crystal  space group  theory  result
ScCo4Sn4Ge2  I-42m, no. 121  r²SCAN  average volume of scandium atoms by Bader partitioning 11.8 Å^3; average volume of cobalt atoms by Bader partitioning 13.6 Å^3; average volume of tin atoms by Bader partitioning 21.2 Å^3; average volume of germanium atoms by Bader partitioning 17.6 Å^3
SrAu3Al3  Pmmn  r²SCAN  (ρλ)_max (worst transport axis) 31.7 ×10⁻¹⁶ Ω m²
CeTaN2S  P4mm, no. 99  HSE06  computed VBM–CBM gap 0.97 eV
Sc4GePSe2  P2/m, no. 10  r²SCAN  second-order elastic constant C44 69.9 GPa; second-order elastic constant C55 69.7 GPa; second-order elastic constant C66 59.7 GPa; second-order elastic constant C15 -15.6 GPa; second-order elastic constant C25 15.4 GPa; second-order elastic constant C35 -0.1 GPa
VMoPt2  P4/mmm, no. 123  r²SCAN  μ_V 1.13 μ_B; μ_Mo -0.62 μ_B; μ_Pt -0.05 μ_B
ZrGa  Cmcm, no. 63  r²SCAN  Zr 4d PDOS at E_F (states/eV/Zr atom) 0.91; Ga 4s PDOS at E_F (states/eV/Ga atom) 0.004; Ga 4p PDOS at E_F (states/eV/Ga atom) 0.13
La3PSe2  C2/m, no. 12  r²SCAN+rVV10  barycentre of the filled part of the Se 4p band referenced to the Fermi energy -4.25 eV
Ra4Au3  C2/m, no. 12  r²SCAN  CIE L* 83; colour parameter a* -2; b* (CIELAB color) 2; colour coordinate C* (CIELAB) 3
HfAu2Zn  P63/mmc, no. 194  r²SCAN  dip position in the reflection spectrum 690 nm; reflectance at the dip minimum 39 %
Na3Mg2CoO6  C2/m, no. 12  r²SCAN+U shifted to the HSE06 gap  refractive index along c* at a wavelength of 589 nm 2.46; real part of the refractive index at 589 nm with the electric field 24° off the b axis 3.00; refractive index at 589 nm for light polarized at 24° to a 3.19
HfTi3Mn4  P4/mmm  r²SCAN  CIE L* 68; colour parameter a* 2; b* (CIELAB color) -2; colour coordinate C* (CIELAB) 3
CsAsPo2  R-3m, no. 166  r²SCAN+rVV10 shifted to the HSE06 gap  n_o(589 nm) 4.72; index of refraction for c-polarized light (589 nm) 5.14
Ba12Au5O2  C2/m  r²SCAN  electronic density of states N(E_F) with SO coupling 0.76 per eV per atom
(NH4)2V3O8  P4bm  r²SCAN+U+rVV10  conduction-band effective mass parallel to the ab plane 7.4 mₑ; electron effective mass along c 27 mₑ
ScCo2IrB  P4/mmm, no. 123  r²SCAN  abs(m_spin) on Co (SOC) 1.24 μ_B
C12H10CuN2O6  Cc  r²SCAN+rVV10  second-order elastic constant C11 22.3 GPa; second-order elastic constant C12 16.5 GPa; second-order elastic constant C13 18.7 GPa; second-order elastic constant C22 38.2 GPa; second-order elastic constant C23 10.2 GPa; second-order elastic constant C33 100 GPa